DFT results

Cu5V2O8 (P2_1/c)
functional: r2SCAN+U
calculated minimum vertical gap between the valence and conduction bands: 0.38 eV

LiCa2SbO (P4/mmm)
functional: G₀W₀@r2SCAN (with r2SCAN's spin-orbit coupling added)
calculated smallest direct gap from G0W0 with spin-orbit coupling: 1.45 eV
calculated offset of the smallest direct gap above the band gap in G0W0 with SOC: 0.00 eV

MnCo2 (P-3m1)
functional: r²SCAN
enthalpy of formation: -0.04 eV per atom

ScAsS (P3m1), spin-orbit: if heavy
functional: anisotropic Eliashberg theory in r2SCAN
anisotropic Migdal–Eliashberg critical temperature T_c (r²SCAN, SOC-corrected where applicable): 0.6 K

La2Bi (I4/mmm)
functional: r2SCAN+rVV10
calculated electronic band gap: 0.00 eV

AlCl3 (R-3c)
functional: r²SCAN
calculated density: 2.72 g/cm³
energy relative to competing phases: 147 meV atom⁻¹
cohesive energy: 3.49 eV per atom
experimental value: AlCl3 (C2/m): cohesive energy 3.59 eV per atom (heats of formation); AlCl3 (D015, C2/m): density 2.44 g/cm³

chalcopyrite MgSiAs2, pair: Mg Si
functional: PET-MAD, in a cluster expansion on structures that the potential relaxed and DFT didn't
order–disorder transition temperature from an MLIP-based cluster expansion: 2430 K
complete disordering temperature (MLIP-based cluster expansion): 2470 K
proportion of antisites at 1000 K predicted by a cluster expansion of machine learning interatomic potential energies: 0.0 %
cluster-expansion ordering energy based on a machine-learned interatomic potential: 105 meV atom⁻¹

ZrMoGe (Cmce)
functional: r²SCAN
shear modulus: 58 GPa
modulus of elasticity: 155 GPa